Calculated properties

orthorhombic Fe14CoNi (No. 65), (001) biaxial strain, ε = -1% / PBEsol / electronic density of states near the Fermi level (within about 0.4 eV): 0.950 states/eV per atom / spin polarisation near the Fermi level: 4.71 % / maximum site-projected spin moment: 2.376 Bohr magnetons / average in-plane normal stress (+ tensile, − compressive): -4.005 GPa
RuCo4Si10 (C2/m), -1.5% uniaxial strain along [010] / PBE / electronic density of states near the Fermi level (within about 0.4 eV): 0.356 states/eV per atom / energy difference ΔE with respect to the unstrained lattice: 1.691 meV/atom / uniaxial stress (+ tensile, − compressive): -2.620 GPa
tetragonal HgBa2Ca2Pd3O8 (No. 123) / PBEsol (remark: doubtful) / electronic density of states near the Fermi level (within about 0.4 eV): 0.245 states/eV per atom
Zr3Al3C5 (P63/mmc) / optB88-vdW / electronic density of states near the Fermi level (within about 0.4 eV): 0.094 states/eV per atom
monoclinic ordered NiGe0.125Si0.875 (No. 8) / RPBE / electronic density of states near the Fermi level (within about 0.4 eV): 0.297 states/eV per atom
orthorhombic MoZr2TiSi8 (No. 38), fixed HfZr2TiSi8 cell / WC / electronic density of states near the Fermi level (within about 0.4 eV): 0.477 states/eV per atom
trigonal Mo3Si5C8 (No. 156) / optB86b-vdW / electronic density of states near the Fermi level (within about 0.4 eV): 0.407 states/eV per atom
monoclinic Ru2CoNiSi8 (No. 12), +2% (001) biaxial strain, out-of-plane dimension fixed / PBE / electronic density of states near the Fermi level (within about 0.4 eV): 0.258 states/eV per atom / energy difference ΔE with respect to the unstrained lattice: 12.54 meV/atom / average in-plane normal stress (+ tensile, − compressive): 6.943 GPa
orthorhombic AgBS2 (No. 26) / rSCAN / electronic density of states near the Fermi level (within about 0.4 eV): 0.116 states/eV per atom
trigonal W3TaS7Se (No. 156) / PBE+D3(BJ) / electronic density of states near the Fermi level (within about 0.4 eV): 0.181 states/eV per atom
orthorhombic NbTi3O8 (No. 71) / PBE (remark: doubtful) / electronic density of states near the Fermi level (within about 0.4 eV): 0.357 states/eV per atom
FeCoPt2 (Cmmm) / optB88-vdW / electronic density of states near the Fermi level (within about 0.4 eV): 1.001 states/eV per atom / spin polarisation near the Fermi level: -48.97 % / maximum site-projected spin moment: 2.949 Bohr magnetons
orthorhombic Ta2NbWO8 (No. 44), +1.6% (001) biaxial strain, out-of-plane dimension fixed / PBEsol (remark: doubtful: the cells may differ in a second way, such as a distortion that only some of them made, so their differences needn't come from the stated change) / electronic density of states near the Fermi level (within about 0.4 eV): 0.424 states/eV per atom / energy difference ΔE with respect to the unstrained lattice: 14.31 meV/atom / average in-plane normal stress (+ tensile, − compressive): 9.193 GPa
orthorhombic Ti2NbVS8 (No. 47) / PBE / electronic density of states near the Fermi level (within about 0.4 eV): 0.480 states/eV per atom / spin polarisation near the Fermi level: 23.22 % / maximum site-projected spin moment: 0.653 Bohr magnetons
Co4NiSi10 (Immm) / r2SCAN / electronic density of states near the Fermi level (within about 0.4 eV): 0.272 states/eV per atom
tetragonal Hf3NbO8 (No. 115), (110) biaxial strain, ε = +1.6% / r2SCAN+rVV10 (remark: doubtful: the average over energy may be far from the value at the Fermi level itself, and can even change the other way) / electronic density of states near the Fermi level (within about 0.4 eV): 0.254 states/eV per atom
hexagonal AgC12 (No. 191) / r2SCAN / electronic density of states near the Fermi level (within about 0.4 eV): 0.077 states/eV per atom
monoclinic Mo2Re2S5Se3 (No. 6), ε_[010] = -0.8%, uniaxial / PBE+D3(BJ) / electronic density of states near the Fermi level (within about 0.4 eV): 0.409 states/eV per atom / energy difference ΔE with respect to the unstrained lattice: 0.559 meV/atom / uniaxial stress (+ tensile, − compressive): -1.348 GPa
hexagonal NbW3S8 (No. 187) / GFN1-xTB (tight binding) / electronic density of states near the Fermi level (within about 0.4 eV): 0.257 states/eV per atom
WZrS2Se2 (Pm) / PBE+D3(BJ) / electronic density of states near the Fermi level (within about 0.4 eV): 0.546 states/eV per atom
hexagonal Sc5PtSb3 (No. 193), (0001) biaxial strain, ε = +3% / WC / electronic density of states near the Fermi level (within about 0.4 eV): 0.940 states/eV per atom
WSe3 (P6/mmm) / r2SCAN / electronic density of states near the Fermi level (within about 0.4 eV): 0.673 states/eV per atom
orthorhombic RuTa3O8 (No. 65), fixed RuIr3O8 cell / PBE / electronic density of states near the Fermi level (within about 0.4 eV): 0.288 states/eV per atom
orthorhombic W2MoSe9 (No. 65) / PBE / electronic density of states near the Fermi level (within about 0.4 eV): 0.780 states/eV per atom
monoclinic ordered TiSi0.875Ge0.125 (No. 10), ε_[100] = -2.4%, uniaxial / vdW-DF-C09 / electronic density of states near the Fermi level (within about 0.4 eV): 0.587 states/eV per atom
hexagonal KCu4In6 (No. 187) / LDA (remark: doubtful) / electronic density of states near the Fermi level (within about 0.4 eV): 0.337 states/eV per atom
rhombohedral MoSn3S8 (No. 166) / AM05 / electronic density of states near the Fermi level (within about 0.4 eV): 0.461 states/eV per atom
trigonal Zr3MoSe4Te4 (No. 156) / PBE / electronic density of states near the Fermi level (within about 0.4 eV): 0.476 states/eV per atom
monoclinic ordered Hf0.25Ti0.75Si (No. 11), (001) biaxial strain, ε = +3% / PBE / electronic density of states near the Fermi level (within about 0.4 eV): 0.440 states/eV per atom / energy difference ΔE with respect to the unstrained lattice: 23.34 meV/atom / average in-plane normal stress (+ tensile, − compressive): 7.935 GPa
monoclinic Ta2TiC3 (No. 12) / PBEsol / electronic density of states near the Fermi level (within about 0.4 eV): 0.300 states/eV per atom
trigonal HfW3Mo2N6 (No. 164), +2% (0001) biaxial strain, out-of-plane dimension fixed / PBEsol / electronic density of states near the Fermi level (within about 0.4 eV): 0.405 states/eV per atom / energy difference ΔE with respect to the unstrained lattice: 18.66 meV/atom / average in-plane normal stress (+ tensile, − compressive): 14.99 GPa
cubic thorium dodecaboride (No. 225), (111) biaxial strain, ε = +2.4% / PBEsol / electronic density of states near the Fermi level (within about 0.4 eV): 0.134 states/eV per atom / energy difference ΔE with respect to the unstrained lattice: 17.43 meV/atom / average in-plane normal stress (+ tensile, − compressive): 13.47 GPa